Computed values

r2SCAN run on Ga5Hf6N10 (gallium hafnium nitride) [P3m1, trigonal] finished: atomic volume = 12 Å^3/atom
r2SCAN+rVV10 run on GaSb (gallium antimonide) [R-3m, rhombohedral] finished: incompressibility = 54 GPa; vs experimental value: GaSb (4-coordinated, F-43m): bulk modulus 56.1 GPa
r2SCAN run on A15 V3Pt [Pm-3n] finished: largest local moment = 0.71 μB, magnetization = 0.00 T, Fermi-level spin polarization magnitude = 0.00 %, energy change from FM to the most stable non-FM ordering = -19 meV per magnetic atom
r2SCAN+DMFT at 600 K with a fixed double counting, paramagnetic run on MnAg2Au2 [C2/m], double counting: fixed, bands: r2scan, kelvin: 600 finished: charge gap of the paramagnetic DMFT solution = 0.0 eV, largest long-lived local moment along one axis in paramagnetic DMFT = 3.86 μB, max. local √⟨m_z²⟩ (DMFT) = 3.95 μB
r2SCAN run on RbNiO2 [I-42d] finished: atomic volume = 16 Å^3/atom
r2SCAN run on SrMg4O5 (strontium magnesium oxide) [R-3m, rhombohedral] finished: total magnetic moment per atom = 0.0 μB per atom
r2SCAN run on Ca4SiO2 [P4/nmm] finished: E_f = -2.0 eV/atom
r2SCAN run on Sc-Pt-Al compound ScPtAl [I4mm, tetragonal] finished: ρ_calc = 8.56 g cm⁻³, ΔE vs. competing phases = 285 meV per atom, cohesive energy (E_coh) = 5.38 eV/atom, Fermi-level density of states = 0.49 per eV per atom
r2SCAN+U run on Fe3WO6 (iron tungsten oxide) [Ia-3, cubic] finished: E_f = -1.7 eV/atom
r2SCAN+U run on LiMnFeO3 (lithium manganese iron oxide) [Cm, monoclinic] finished: largest local moment = 3.93 μB, magnetization = 0.00 T, energy change from FM to the most stable non-FM ordering = -215.6 meV per magnetic atom
r2SCAN+rVV10 run on Li2MgAs2 (lithium magnesium arsenide) [Cmc21, orthorhombic] (remark: the crystal is unstable) finished: −ΔE_rxn for O2 uptake = 10.25 eV per molecule
r2SCAN+U run on NiAl3O4(OH)4 [Pmn21, orthorhombic] finished: largest local moment = 0.99 μB, magnetization = 0.10 T, energy change from FM to the most stable non-FM ordering = 2 meV per magnetic atom